Simulation summary

clean TiN(100) surface, MoO2Cl2 adsorbed on a full inhibitor layer of pyridine (bound by pyridine → C5H4N* + ½ H2; 4.5 per nm²), 1.78 nm² supercell; r2SCAN+rVV10 (remark: the adsorbed precursor is ionized, so this holds only at about one per cell); shortest distance from the molecule's Mo to an inhibitor's H: 2.91 Å; precursor Mo height above the top non-hydrogen atom of the undisturbed layer: 1.7 Å; total Bader charge of the adsorbed molecule: -0.73 e
amorphous SiO₂ with 4.1 OH/nm², MoO2Br2 adsorbed on a full inhibitor layer of (dimethylamino)trimethylsilane (bound by SiMe3(NMe2) + H* → SiC3H9* + C2H7N; 2.8 per nm²), 1.45 nm² supercell; r2SCAN+rVV10 (remark: one patch of a glass that a learned potential made; the slab has a lower form); shortest distance from the molecule's Mo to an inhibitor's H: 3.23 Å; precursor Mo height above the top non-hydrogen atom of the undisturbed layer: 0.7 Å; total Bader charge of the adsorbed molecule: -0.01 e